Within scalar-relativistic r2SCAN, an isolated pair of neutral Be and Cs atoms (lowest electronic state found) is found to have a HOMO energy at 0.9 Å of -3.46 eV, a HOMO energy at 1 Å of -3.39 eV, a HOMO energy at 1.1 Å of -3.32 eV, a HOMO energy at 1.2 Å of -3.27 eV, a HOMO energy at 1.3 Å of -3.23 eV and a HOMO energy at 1.4 Å of -3.20 eV.
a pair of neutral F atoms in vacuum (best candidate found for the electronic ground state) was studied in scalar-relativistic r2SCAN, where its HOMO energy at 1.3 Å equals -9.40 eV.
Within scalar-relativistic r2SCAN, an isolated pair of neutral Cr and Au atoms (lowest electronic state found) is found to have a HOMO energy at 2.2 Å of -4.54 eV.
Within scalar-relativistic r2SCAN, the strontium–yttrium neutral-atom pair in isolation (best candidate found for the electronic ground state) is found to have a HOMO energy at 1.3 Å of -3.40 eV, a HOMO energy at 1.4 Å of -3.22 eV, a HOMO energy at 1.5 Å of -3.17 eV, a HOMO energy at 1.6 Å of -2.96 eV, a HOMO energy at 1.8 Å of -2.43 eV and a HOMO energy at 2 Å of -2.26 eV.
the krypton–iridium neutral-atom pair in isolation (best candidate found for the electronic ground state) was studied in scalar-relativistic r2SCAN, where its HOMO energy at 2.4 Å equals -5.17 eV, its HOMO energy at 2.6 Å equals -5.10 eV and its HOMO energy at 2.8 Å equals -5.07 eV.
Within scalar-relativistic r2SCAN, an isolated pair of neutral F and Tl atoms (lowest electronic state found) is found to have a HOMO energy at 0.6 Å of -3.40 eV, a HOMO energy at 0.7 Å of -3.62 eV, a HOMO energy at 0.8 Å of -3.42 eV, a HOMO energy at 0.9 Å of -3.31 eV, a HOMO energy at 1 Å of -3.23 eV and a HOMO energy at 1.1 Å of -2.85 eV.
Within scalar-relativistic r2SCAN, the strontium–gold neutral-atom pair in isolation (best candidate found for the electronic ground state) is found to have a HOMO energy at 1.4 Å of -2.53 eV, a HOMO energy at 1.5 Å of -2.42 eV, a HOMO energy at 1.6 Å of -2.80 eV, a HOMO energy at 1.8 Å of -2.87 eV, a HOMO energy at 2 Å of -2.95 eV and a HOMO energy at 2.2 Å of -3.07 eV.
Within scalar-relativistic r2SCAN, an isolated pair of neutral Ne and Lu atoms (lowest electronic state found) is found to have a HOMO energy at 0.6 Å of -2.62 eV, a HOMO energy at 0.7 Å of -2.75 eV, a HOMO energy at 0.8 Å of -3.24 eV, a HOMO energy at 0.9 Å of -3.63 eV, a HOMO energy at 1 Å of -3.28 eV and a HOMO energy at 1.1 Å of -2.70 eV.
Within scalar-relativistic r2SCAN, the sodium–technetium neutral-atom pair in isolation (best candidate found for the electronic ground state) is found to have a HOMO energy at 1.1 Å of -3.98 eV, a HOMO energy at 1.2 Å of -3.44 eV, a HOMO energy at 1.3 Å of -3.51 eV, a HOMO energy at 1.4 Å of -3.73 eV, a HOMO energy at 1.5 Å of -3.87 eV and a HOMO energy at 1.6 Å of -3.84 eV.
the molybdenum–rhenium neutral-atom pair in isolation (best candidate found for the electronic ground state) was studied in scalar-relativistic r2SCAN, where its HOMO energy at 0.35 Å equals -3.63 eV, its HOMO energy at 0.4 Å equals -3.18 eV, its HOMO energy at 0.45 Å equals -2.76 eV, its HOMO energy at 0.5 Å equals -3.20 eV, its HOMO energy at 0.6 Å equals -3.30 eV and its HOMO energy at 0.7 Å equals -3.56 eV.
the magnesium–rubidium neutral-atom pair in isolation (best candidate found for the electronic ground state) was studied in scalar-relativistic r2SCAN, where its HOMO energy at 1.8 Å equals -2.38 eV, its HOMO energy at 2 Å equals -2.31 eV, its HOMO energy at 2.2 Å equals -2.20 eV, its HOMO energy at 2.4 Å equals -2.08 eV, its HOMO energy at 2.6 Å equals -1.97 eV and its HOMO energy at 2.8 Å equals -2.41 eV.
an isolated pair of neutral Os and Pt atoms (lowest electronic state found) was studied in scalar-relativistic r2SCAN, where its HOMO energy at 1 Å equals -5.40 eV, its HOMO energy at 1.1 Å equals -4.56 eV, its HOMO energy at 1.2 Å equals -4.22 eV, its HOMO energy at 1.3 Å equals -4.30 eV, its HOMO energy at 1.4 Å equals -4.39 eV and its HOMO energy at 1.5 Å equals -4.49 eV.
Within scalar-relativistic r2SCAN, the rubidium–zirconium neutral-atom pair in isolation (best candidate found for the electronic ground state) is found to have a HOMO energy at 0.7 Å of -3.96 eV, a HOMO energy at 0.8 Å of -4.11 eV, a HOMO energy at 0.9 Å of -4.21 eV, a HOMO energy at 1 Å of -4.09 eV, a HOMO energy at 1.1 Å of -4.19 eV and a HOMO energy at 1.2 Å of -3.77 eV.
Within scalar-relativistic r2SCAN, an isolated pair of neutral Mo and Cd atoms (lowest electronic state found) is found to have a HOMO energy at 2.4 Å of -4.08 eV, a HOMO energy at 2.6 Å of -4.18 eV and a HOMO energy at 2.8 Å of -4.28 eV.
the neon–sulfur neutral-atom pair in isolation (best candidate found for the electronic ground state) was studied in scalar-relativistic r2SCAN, where its HOMO energy at 1.4 Å equals -5.63 eV, its HOMO energy at 1.5 Å equals -5.81 eV, its HOMO energy at 1.6 Å equals -5.97 eV, its HOMO energy at 1.8 Å equals -5.84 eV, its HOMO energy at 2 Å equals -6.01 eV and its HOMO energy at 2.2 Å equals -6.15 eV.
the nitrogen–calcium neutral-atom pair in isolation (best candidate found for the electronic ground state) was studied in scalar-relativistic r2SCAN, where its HOMO energy at 0.35 Å equals -4.19 eV, its HOMO energy at 0.4 Å equals -3.27 eV, its HOMO energy at 0.45 Å equals -1.78 eV, its HOMO energy at 0.6 Å equals -2.46 eV, its HOMO energy at 0.7 Å equals -2.40 eV and its HOMO energy at 0.8 Å equals -2.32 eV.
Within scalar-relativistic r2SCAN, the sulfur–niobium neutral-atom pair in isolation (best candidate found for the electronic ground state) is found to have a HOMO energy at 1.1 Å of -3.28 eV, a HOMO energy at 1.2 Å of -3.41 eV, a HOMO energy at 1.3 Å of -3.78 eV, a HOMO energy at 1.4 Å of -3.73 eV, a HOMO energy at 1.5 Å of -3.66 eV and a HOMO energy at 1.6 Å of -3.69 eV.
Within scalar-relativistic r2SCAN, the iodine–hafnium neutral-atom pair in isolation (best candidate found for the electronic ground state) is found to have a HOMO energy at 0.4 Å of -4.98 eV, a HOMO energy at 0.45 Å of -3.21 eV, a HOMO energy at 0.5 Å of -2.97 eV, a HOMO energy at 0.6 Å of -4.60 eV, a HOMO energy at 0.7 Å of -4.19 eV and a HOMO energy at 0.8 Å of -3.97 eV.
the scandium–iron neutral-atom pair in isolation (best candidate found for the electronic ground state) was studied in scalar-relativistic r2SCAN, where its HOMO energy at 0.2 Å equals -4.37 eV, its HOMO energy at 0.25 Å equals -3.33 eV, its HOMO energy at 0.3 Å equals -4.30 eV, its HOMO energy at 0.35 Å equals -3.97 eV, its HOMO energy at 0.4 Å equals -4.09 eV and its HOMO energy at 0.45 Å equals -4.20 eV.
an isolated pair of neutral Sc and Zn atoms (lowest electronic state found) was studied in scalar-relativistic r2SCAN, where its HOMO energy at 1.1 Å equals -3.46 eV, its HOMO energy at 1.2 Å equals -3.14 eV, its HOMO energy at 1.3 Å equals -3.20 eV, its HOMO energy at 1.4 Å equals -3.36 eV, its HOMO energy at 1.5 Å equals -3.47 eV and its HOMO energy at 1.6 Å equals -3.58 eV.
Within scalar-relativistic r2SCAN, the nitrogen–potassium neutral-atom pair in isolation (best candidate found for the electronic ground state) is found to have a HOMO energy at 1.4 Å of -4.55 eV, a HOMO energy at 1.5 Å of -4.37 eV, a HOMO energy at 1.6 Å of -4.21 eV, a HOMO energy at 1.8 Å of -3.27 eV, a HOMO energy at 2 Å of -2.80 eV and a HOMO energy at 2.2 Å of -2.45 eV.
the tin–mercury neutral-atom pair in isolation (best candidate found for the electronic ground state) was studied in scalar-relativistic r2SCAN, where its HOMO energy at 0.9 Å equals -6.93 eV, its HOMO energy at 1 Å equals -7.01 eV, its HOMO energy at 1.1 Å equals -6.12 eV, its HOMO energy at 1.2 Å equals -5.29 eV, its HOMO energy at 1.3 Å equals -5.28 eV and its HOMO energy at 1.4 Å equals -5.75 eV.
Within scalar-relativistic r2SCAN, the chlorine–lanthanum neutral-atom pair in isolation (best candidate found for the electronic ground state) is found to have a HOMO energy at 0.25 Å of -3.76 eV, a HOMO energy at 0.3 Å of -3.64 eV, a HOMO energy at 0.35 Å of -3.87 eV, a HOMO energy at 0.4 Å of -2.21 eV, a HOMO energy at 0.45 Å of -4.75 eV and a HOMO energy at 0.5 Å of -4.80 eV.
Within scalar-relativistic r2SCAN, the nickel–bismuth neutral-atom pair in isolation (best candidate found for the electronic ground state) is found to have a HOMO energy at 0.35 Å of -3.02 eV, a HOMO energy at 0.4 Å of -4.24 eV, a HOMO energy at 0.45 Å of -3.73 eV, a HOMO energy at 0.5 Å of -3.65 eV, a HOMO energy at 0.6 Å of -4.22 eV and a HOMO energy at 0.7 Å of -5.19 eV.